Computed values

a-Si3N4 with an areal density of 4.3 per nm² for NH2 and 4.3 per nm² for NH, reaction [C2H3O2]* + WF6 → F* + [C2H3O2]WF5 at a full inhibitor layer of acetic acid (bound by AcOH + NH2* → C2H3O2* + NH3; 4.3 per nm²), less one molecule per cell,, 1.16 nm² cell, gas at 10 Pa / transition-state theory on HSE06-D3(BJ)//r²SCAN+rVV10 (remark: not checked against measurements; a higher saddle may lie on the way; an unconfirmed saddle; its edge-sharing tetrahedra may be unusually reactive; one patch of a glass that a learned potential made; the slab has a lower form; with estimated vibrations) / base-10 logarithm of the unimolecular rate constant from the adsorbed state in s⁻¹ at 400 °C: 0.0
isolated neutral In–In diatomic system, lowest electronic state found, head-on collision, by centre-of-mass energy / scalar-relativistic PBE0 (remark: not checked against measurements) / distance of closest approach at 1 eV: 2.151 Å / distance of closest approach at 3 eV: 2.005 Å / distance of closest approach at 10 eV: 1.767 Å / distance of closest approach at 30 eV: 1.514 Å / distance of closest approach at 100 eV: 1.236 Å / distance of closest approach at 300 eV: 0.980 Å
CH3CH(CH2)NC(CH3)NCH(CH3)CH3 adsorbed on Co/Si-terminated CoSi(100) / RPBE//rev-vdW-DF2 (remark: the same calculation in rev-vdW-DF2 missed its lab check) / energy of formation from CH4(g), NH3(g) and H2(g): 8.33 eV
the reaction SiHF2* → SiF2* + H* on Si-terminated C49-TiSi2(021) (axes a < c < b) / rev-vdW-DF2 (remark: this method missed its lab check; the barrier may be too low, as DFT didn't follow the whole path) / activation energy (E_a) relative to the adsorbed reactant state: 0.51 eV
monoclinic HfO2 (space group P21/c), W_Hf defect, charge +2, no free-carrier scattering, 1e20 defects/cm³, averaged over directions / HSE06 (partly with r²SCAN force constants) + T-matrix and Boltzmann transport (remark: the same calculation in r2SCAN missed its lab check on dopants that give free carriers; the defect's scattering is probably a little low; the change in the bonds probably reaches beyond the atoms calculated; the host's anharmonic force constants fit less well than usual) / phonon thermal conductivity at 300 K with defect-induced force-constant changes but no mass difference: 12.0 W m-1 K-1
amorphous InGaZnO4, O atom (bonded to 1 In, 1 Ga and 1 Zn; to 1 In, 1 Ga and 2 Zn without the defect; 3.62 Å from the defect) at interstitial H (charge -1; as a hydroxyl; nearest metals Zn at 2.4 Å, Ga at 2.5 Å, Ga at 2.5 Å, In at 2.7 Å and Zn at 3.2 Å) / HSE06 on r²SCAN geometries (remark: such values missed their lab check; a learned potential made the glass; metals trap two of the electrons, and in HSE06 such forms are almost never as stable as charge +1; includes a lasting rearrangement of the glass) / ¹⁷O QCC (C_Q): -3.21 MHz
aqueous conversion of [Ni(C6H6O7)(H2O)3] (octahedral, triplet, ligand bound by 1 alcohol OH and 2 carboxyl O, protonated at carboxyl O and coordinated alcohol O) to [Ni(C6H6O7)(H2O)5] (octahedral, triplet, ligand bound by 1 carboxyl O, protonated at alcohol O and carboxyl O), balanced by liquid water; ligand, in any protonation state: citrate / PBE0-D3(BJ)/SMD//B3LYP-D4 with no outer waters (remark: not checked against measurements) / standard-state Gibbs free energy change (25 °C): 19.0 kJ mol⁻¹
BBr adsorbed on the W(110) surface / rev-vdW-DF2 / net QTAIM charge on the adsorbate: -0.67 e / adsorbate-induced work function change, one adsorbate per 1.14 nm²: 0.23 eV / highest adsorbate normal-mode frequency (harmonic approximation): 737 cm⁻¹
hexagonal wurtzite Al0.75Sc0.25N with a cation-site Si fraction of 2.08% and an anion-site C fraction of 2.08%, stress-free, one quasi-random Al35Sc12SiCN47 cell / r²SCAN+rVV10 (remark: this method missed its lab check) / ε_xx^∞ (x ⊥ c): 4.84 / ε_zz^∞ (z ∥ c): 5.09
gas-phase reaction Mo(NtBu)2Me2 → Mo(NtBu)2Me + Me / ωB97M-V//PBE0-D3(BJ) / bond dissociation energy at 298 K (as an enthalpy): 289.0 kJ mol⁻¹ / Δ_rG (298 K, 1 bar): 239 kJ mol⁻¹ / Δ_rG (500 K, 1 bar): 205 kJ mol⁻¹ / Δ_rG (700 K, 1 bar): 171 kJ mol⁻¹
dissociative attachment of a free electron to CFBr2I (gas phase, products CFBrI⁻ and Br) / PBE0-D3(BJ)//ωB97X-D3(BJ) (remark: not checked against measurements) / thermochemical onset at 0 K: 0.13 eV
isolated system of one neutral neon atom and one neutral rhodium atom, lowest electronic state found, relative to the separate atoms / scalar-relativistic LDA (remark: not checked against measurements) / interatomic potential at 0.2 Å: 8418.0 eV / interatomic potential at 0.25 Å: 5188.3 eV / interatomic potential at 0.3 Å: 3375.6 eV / interatomic potential at 0.35 Å: 2313.0 eV / interatomic potential at 0.4 Å: 1654.4 eV / interatomic potential at 0.45 Å: 1211.2 eV
a-InGaZnO (In:Ga:Zn = 1:3:2), Ga atom (neighbours O at 1.85, 1.86 and 1.87 Å; nearest metal Zn at 2.74 Å; 2.48 Å from the defect) with the most spin in its sphere at an O vacancy holding one H (charge 0; as H on metal; the missing O was bonded to 3 Ga; nearest metals Ga at 1.9 Å, Ga at 1.9 Å, Ga at 2.5 Å, Ga at 3.3 Å and Ga at 3.3 Å) / DFT (r2SCAN) (remark: a learned potential made the glass; this form is never the stable one in HSE06) / s-channel spin population in the atom's projector augmented-wave sphere: 0.089 electrons / p spin population ρ_p inside the atom's PAW sphere: 0.098 electrons / d component of the site-projected spin magnetisation (PAW sphere): 0.012 electrons
GaN (gallium nitride), O_N–Li_Ga, in its lowest form at each charge / hybrid DFT (HSE06) (remark: not checked against measurements) / lowest eigenvalue of the elastic dipole tensor in charge state -1, with the Fermi level at the VBM (positive for lattice expansion): -0.3 eV / elastic dipole P_mid (intermediate eigenvalue, positive for outward expansion of the crystal), charge -1, E_F = VBM: 0.4 eV / highest elastic dipole principal value for the defect with charge -1, Fermi level at the top of the valence band (expansion positive): 1.1 eV
free-standing (0001) film of 9 cation layers cut from layered hexagonal (P63/mmc) AlN, indexed on a 3.3 × 3.3 × 4.1 Å cell, bare / HSE06 on r²SCAN+rVV10 geometries (remark: this method missed its lab check; the k-mesh can miss a band edge) / ionisation potential from the bulk valence band maximum averaged over the two faces: 5.48 eV
the reaction Ti(CH3CH(CH2)CH3)F3* + H* → TiF3* + CH3CH(CH3)CH3* on Al-terminated Al3Ti(110) / rev-vdW-DF2 (remark: this method missed its lab check) / activation energy E_a (reference: reactants adsorbed separately): 0.77 eV
amorphous In-Ga-Zn oxide (In:Ga:Zn = 1:1:2), O atom (bonded to 2 In and 2 Zn; 2.66 Å from the defect) at an O vacancy (charge 0; the missing O was bonded to 3 In and 1 Zn; nearest metals In at 1.8 Å, Zn at 1.8 Å, In at 2.2 Å, In at 2.9 Å and Zn at 3.7 Å) / DFT (r2SCAN) (remark: not checked against measurements; a learned potential made the glass; with the core hole its sign may differ) / O 1s BE shift (initial state only) vs. mean O BE of the defect-free film: 0.67 eV / initial-state ΔBE(O 1s) vs. the same atom without the defect: 0.42 eV
F at the coincidence interface of W(110) with N-terminated TiN(111), one solute atom per 0.99 nm², matched at 14:13 surface cells, rotated by 0.8°, TiN strained by 0.8% and -2.2% / RPBE (remark: the same calculation in r2SCAN missed its lab check; an idealized interface, with no sites tried inside the TiN) / Rice-Wang strengthening energy per solute atom (positive = strengthening, negative = embrittling), solute remaining on the TiN surface: -2.64 eV
isolated system of one neutral carbon atom and one neutral gallium atom, lowest electronic state found, relative to the separate atoms / scalar-relativistic LDA (remark: not checked against measurements) / interatomic potential at 1.5 Å: -1.381 eV / interatomic potential at 1.6 Å: -2.633 eV
CCHCHCCO* dissociation into CCHCHC* and CO* on Rh(211) / RPBE//rev-vdW-DF2 / activation energy (E_a) relative to the adsorbed reactant state: 0.66 eV
gas-phase reaction PBr3 → PBr2 + Br / a collision-limit estimate on r²SCAN-D4//PBE0-D3(BJ) (remark: not checked against measurements) / maximum possible log10 k∞ at 200 °C, k∞ in s⁻¹: -10.5 / maximum possible log10 k∞ at 300 °C, k∞ in s⁻¹: -5.7 / maximum possible log10 k∞ at 400 °C, k∞ in s⁻¹: -2.4
otherwise bare Si(001)-(2×1) strained −1.5% in plane, reaction SiH2* → SiH* + H* (decomposition of an adsorbed fragment; the group's H moves to a surface Si atom that is bonded to its site) bridging neighbouring atoms of two dimers in one row (Si and Si), 2.29 nm² cell / r²SCAN+rVV10 (remark: a state with two lone dangling bonds may have a lower, spin-polarized form; its electronic state is in doubt) / zero-point vibrational energy (ZPVE) correction to the reaction energy: -0.03 eV
Ge, Va_Ge–Va_Ge, at the measured lattice, charge -3, spin 1/2, about C1 symmetry, nucleus: Ge with 3 Ge at 2.49 to 2.53 Å, 4.29 Å from the atom with the most spin / PBEsol on HSE06 geometries (remark: probably depends on the cell's size; sensitive to the k-mesh; rough, as it's sensitive to the k-mesh; the isotropic part lacks core polarization) / a_iso(⁷³Ge): -1.70 MHz / ⁷³Ge axial hyperfine parameter b (defined by A∥ = a + 2b): -0.55 MHz
clean GaN(10-10) surface, reaction NH3(g) → NH2* + H* (dissociative adsorption; NH2 goes to the Al atom and H to the N atom) at two bonded surface atoms (bare Al and bare N), 1.32 nm² cell / transition-state theory on r²SCAN+rVV10 (remark: this method missed its lab check on barriers) / log10 k (s⁻¹) for barrier crossing from the adsorbed state, 700 °C: 9.7 / log10 k (s⁻¹) for barrier crossing from the adsorbed state, 900 °C: 10.4 / log10 k (s⁻¹) for barrier crossing from the adsorbed state, 1100 °C: 10.8
supported Re_4 cluster on bare α-Al2O3(0001), lowest flat-lying form / r²SCAN+rVV10 (remark: the flat form isn't level) / minimum intra-cluster Re-Re bond length: 2.23 Å / shortest bond length to surface O: 2.14 Å / sum of the Bader charges of the cluster atoms: 0.01 e / Hirshfeld net spin population N↑ − N↓ of the cluster: 1.4 Bohr magnetons / E_adh (vs. isolated cluster at its as-adsorbed geometry, positive if bound): 6.91 eV
low-cristobalite SiO2(101) with 4.9 single silanol groups per square nanometre, reaction O-Zr(NMe2)3* + NH3 → O-Zr(NH2)(NMe2)2* + HNMe2 (co-reactant's ligand exchange; following O-H* + Zr(NMe2)4 → O-Zr(NMe2)3* + HNMe2; the grafted Zr is bonded to one O and one OH of the surface), 1.63 nm² cell / rev-vdW-DF2//r²SCAN+rVV10 (remark: r2SCAN+rVV10 missed its lab check on barriers; a barrierless path may exist; a lower path may exist) / energy barrier measured from the adsorbed state: 1.09 eV / transition state energy with respect to the isolated reactants: 0.46 eV
vacant O site near the boundary between Al2O3 and Al0.25Ga0.75N(0001), 0.8 Å into the amorphous Al2O3 from interface 1, the Ga face, (0001), of Al0.25Ga0.75N against Al2O3, total charge 0, reaction: the O vacancy + H2 → 2 H on its cations / DFT (r2SCAN) (remark: one path at one site in one model; an end point may not be fully relaxed; the path dips below its end; the products have a lower arrangement; not checked against measurements) / ΔE_FS vs. neutral site + H2(g): 0.61 eV
gaseous Ti(CH2SiMe3)Cl3, name: trichloro(trimethylsilylmethyl)titanium / B2GP-PLYP-D3(BJ)//ωB97X-D3(BJ) (remark: not checked against measurements) / ionization energy without geometry relaxation: 9.82 eV / E(neutral) − E(anion) with both at the neutral equilibrium geometry: 1.55 eV / adiabatic electron affinity E_ea: 2.14 eV / first VDE of the corresponding monoanion: 2.57 eV
amorphous InGaO_x (In/Ga = 3/1), O atom (neighbours Ga at 1.81 Å (which has 3 O), In at 2.11 Å (5 O), In at 2.15 Å (6 O); 2.98 Å from the defect) at an O vacancy (charge +1; the missing O was bonded to 2 In and 2 Ga; nearest metals Ga at 1.8 Å, Ga at 2.2 Å, In at 2.5 Å, In at 2.6 Å and In at 3.6 Å) / LAK on r²SCAN geometries (remark: a learned potential made the glass; it may ionize in a larger cell; this form is never the stable one in HSE06) / s-channel spin population in the atom's projector augmented-wave sphere: 0.007 electrons / p spin population ρ_p inside the atom's PAW sphere: 0.048 electrons
single Co adatom on 1 ML pseudomorphic Zn/Cu(111) / r²SCAN+rVV10 (remark: the added element's arrangement is assumed) / d(ad–Zn), shortest, most stable site: 2.36 Å / h_ad at the global-minimum site (zero at the clean surface's outermost atom): 1.70 Å / Bader charge at the most stable site: 0.11 e / magnitude of the adatom's Hirshfeld magnetic moment (spin only) at the lowest-energy site: 2.00 Bohr magnetons
the reaction RuCl2(CO)3* + H* → RuCl(CO)3* + HCl* on Ru/Si-terminated CsCl-type RuSi(110) / harmonic transition-state theory on optB88-vdW//rev-vdW-DF2 (remark: the same calculation in rev-vdW-DF2 missed its lab check on barriers) / log10 of the forward rate coefficient in s⁻¹ per surface site at 200 °C, for unit coverages of the reactants: 3.5 / log10 of the forward rate coefficient in s⁻¹ per surface site at 300 °C, for unit coverages of the reactants: 5.2 / log10 of the forward rate coefficient in s⁻¹ per surface site at 400 °C, for unit coverages of the reactants: 6.4 / base-10 logarithm of the per-site reverse rate constant in s⁻¹ at 300 °C and unit coverages: 9.6
uncovered (110) face of molybdenum, C atom (in C2H6N; bonded to 3 H and N; one of 2 alike) of the adsorbed product of the step Hf(NMe2)4 → Hf(NMe2)3* + NMe2*, coverage 0.89 per nm² / RPBE ΔSCF on r²SCAN+rVV10 geometries (remark: not checked against measurements; the product may have lower forms) / chemical shift of the carbon 1s binding energy relative to C with 3 H and one N as neighbours in TDMAH vapour, with the surface's pre-adsorption work function added: -1.07 eV